Computed values

1. anatase (TiO<sub>2</sub>), chromium atom occupying a titanium lattice site, charge +1, spin 1/2, about Cs symmetry, nucleus: Ti with 6 O at 1.87 to 2.02 Å, 3.0 Å from the atom with the most spin, mean of 2 alike: r2SCAN on HSE06 geometries (remark: not checked against measurements) nuclear quadrupole coupling constant C<sub>Q</sub> of ⁴⁷Ti 10.9 MHz